PBE0-D3(BJ) gives the gas-phase reaction Cr(nacnac)3 → Cr(nacnac)2 + nacnac (nacnac: N,N'-dimethyl-2,4-pentanediiminato) a Cr-N distance to the leaving ligand in the reactant of 2.119 Å, a total Wiberg-Mayer bond order to the leaving ligand of 0.79, a Bader charge on the leaving ligand in the reactant of -0.61 e and an electronic dissociation energy to unrelaxed fragments of 463 kJ/mol.
r²SCAN predicts that an O atom (bonded to 2 Ga and 1 Zn; 2.50 Å from the defect) at interstitial H (charge -1; as H on metal; nearest metals Ga at 1.6 Å, Zn at 1.8 Å, Ga at 3.0 Å, Ga at 3.3 Å and Zn at 3.4 Å) in non-crystalline In–Ga–Zn oxide with [In]:[Ga]:[Zn] = 1:3:2 (remark: such values missed their lab check; a learned potential made the glass; usually not the lowest form at this charge) has a quadrupole coupling C_Q of ¹⁷O of 5.16 MHz and a field-gradient asymmetry η of 0.46.
rev-vdW-DF2 predicts that CHC overlayer on Cu(111) (slab area 0.9 × 10⁻¹⁴ cm² per cell) has a work function (1.1 per nm²) of 4.74 eV, a mean Bader charge per adsorbate (1.1 per nm²) of -0.63 e, a work function (4.4 per nm²) of 4.25 eV, a mean Bader charge per adsorbate (4.4 per nm²) of -0.63 e, a work function (5.5 per nm²) of 3.84 eV and a mean Bader charge per adsorbate (5.5 per nm²) of -0.54 e.
r2SCAN-D4//ωB97X-D3(BJ) predicts that the gas-phase reaction CH3C(O)OH + SiCl(OSiH3)3 → HCl + Si(OSiH3)3(OC(O)(CH3)) (second reactant: a molecular model of a chloride; surface modeled: silica) (remark: not checked against measurements) has a reaction enthalpy at 298 K of -13.7 kJ/mol.
r²SCAN gives Ag in Fm-3m (remark: not checked against measurements) a bulk ballistic conductance per area at 300 K (along [1-21]) of 0.868 ×10¹⁵ S/m².
rev-vdW-DF2 gives Mo(CH3NCH2)(N(CH3)2)3 adsorbed on Mo(110) precovered with 14.3 Si per nm² (slab area 1.75 × 10⁻¹⁴ cm² per cell) (remark: an adsorbed state may be short-lived) a net Bader charge on the adsorbate of -1.25 e, a work function change on adsorption of -1.17 eV and a highest harmonic wavenumber of the adsorbate of 3078 cm-1.
PBEsol predicts that a (110) superlattice composed of the perovskites SrTiO3 and SrZrO3 (alternating 1 and 1 cation planes, zero stress) (remark: not checked against measurements) has an energy relative to 0.5 perovskite SrTiO3 + 0.5 perovskite SrZrO3 of 89.2 meV per formula unit.
one-shot HSE06 on r2SCAN+rVV10 orbitals and geometries gives a freestanding (101)-oriented tetragonal Hf0.5Zr0.5O2 (P42/nmc) thin film with a thickness of 5 cation layers (indices based on a 3.6 × 3.6 × 5.2 Å unit cell, alternating Hf/Zr layers, 4 extra O (peroxo) per 45 Å² on each side) (remark: not checked against measurements; it may have no barrier to the lower form; only metastable) a surface energy (mean of both faces, relative to the crystal and free O2 at 0 K) of 2.17 J/m2, an energy relative to the bulk monoclinic (P21/c) phase and free O2 at 0 K of 735.0 meV per cation, an energy change from the bare film (per O added as a peroxide, taking up O2, negative if favorable) of 0.693 eV and a change in ionisation energy from the bare film (from the bulk band edge, mean of both faces) of 0.41 eV.
transition-state theory on r2SCAN on r2SCAN+rVV10 geometries gives one CO2 molecule in amorphous SiO2 containing one OH for every six silicon atoms (simulated as Si36O75H6) (remark: not checked against measurements; the glass is a bond-switching model; uncertain by an order of magnitude or more; a real film may be far more permeable; in some cells a lower path may be missing) a log10 of the permeability in mol/(m s Pa) (dilute gas, 200 °C, median over 5 cells) of -24.6 and a log10 of the permeability in mol/(m s Pa) (dilute gas, 400 °C, median over 5 cells) of -21.8.
HSE06 predicts that ZrGa intermetallic in I4_1/amd (cell and coordinates from the r²SCAN meta-GGA) has a ballistic conductance per area (across the (001) plane) of 0.210 ×10¹⁵ S/m², a ballistic conductance per area (across the (100) plane) of 0.443 ×10¹⁵ S/m², a ballistic conductance per area (across the (110) plane) of 0.422 ×10¹⁵ S/m², a ballistic conductance per area (across the (101) plane) of 0.437 ×10¹⁵ S/m² and a ballistic conductance per area (across the (111) plane) of 0.419 ×10¹⁵ S/m².
PBEsol + Landauer transport gives the hcp-Ru (21-31) twin boundary (solute: H) (solute in interstitial positions, 3.21 per nm² of boundary area) (remark: the same calculation in r2SCAN missed its lab check on pure metals' clean boundaries; may not be converged) a specific resistance added to the clean boundary's of 0.006 fΩ m², a specific resistance of 0.773 fΩ m², a mean electron reflection probability of 53.8 % and a Landauer conductance per area of 0.6962 ×10¹⁵ S/m².
transition-state theory on rev-vdW-DF2//r2SCAN+rVV10 predicts that the reaction Ru(chd)(CO)3 → C9H7O3Ru* + H* (by C-H scission, on the surface's metal atoms; Ru(chd)(CO)3 = tricarbonyl(1,3-cyclohexadiene)ruthenium) at a full inhibitor layer of acetic acid (bound by AcOH → C2H3O2* + ½ H2; 5.6 per nm²) on bare TiN(100) surface (1.78 nm² periodic slab, gas held at 10 Pa) (remark: not checked against measurements; from a constrained structure, not a true saddle; its electronic state is in doubt; with estimated vibrations) has a log10 of the rate constant of the reaction from the adsorbed state in s⁻¹ (250 °C) of -25.2.
binary-encounter-Bethe (BEB) theory on Hartree-Fock orbitals with an ωB97M-V threshold predicts that gaseous AsH2(SiMe3) (name: (trimethylsilyl)arsine) (remark: not checked against measurements) has a total electron-impact ionization cross section at 10 eV of 0.289 Å², a total electron-impact ionization cross section at 12 eV of 0.945 Å², a total electron-impact ionization cross section at 15 eV of 2.75 Å², a total electron-impact ionization cross section at 20 eV of 6.86 Å², a total electron-impact ionization cross section at 30 eV of 12.3 Å² and a total electron-impact ionization cross section at 50 eV of 16.3 Å².
PBEsol with spin-orbit coupling predicts that an α-In2Se3-type monolayer of Ga2S3 (at -4% biaxial strain, relaxed from a polar start, fourfold metal below and sixfold above) (remark: not checked against measurements) has a theoretical band gap of 1.54 eV.
transition-state theory on HSE06-D3(BJ)//r2SCAN+rVV10 with a CCSD(T) cluster correction gives the reaction SiH3(g) + Cl* → SiH3Cl(g) (abstraction by a radical) at a surface Si atom on Cl-covered Si(110) (1.25 nm² cell) (remark: r2SCAN+rVV10 missed its lab check on barriers; a barrierless path may exist; includes the strain of a crowded layer) a log10 of the rate of crossing the barrier in s⁻¹ (from the gas at 1 Torr, per free site, 400 °C) of 3.0, a log10 of the rate of crossing the barrier in s⁻¹ (from the gas at 1 Torr, per free site, 600 °C) of 3.3, a log10 of the rate of crossing the barrier in s⁻¹ (from the gas at 1 Torr, per free site, 800 °C) of 3.6 and a log10 of the rate of crossing the barrier in s⁻¹ (from the gas at 1 Torr, per free site, 1000 °C) of 3.8.
B2GP-PLYP-D3(BJ)//ωB97X-D3(BJ) predicts that the gas-phase dissociative electron attachment e⁻ + TeMe(CF3) → TeMe + CF3⁻ (remark: not checked against measurements) has a thermochemical threshold energy at 0 K of 0.50 eV.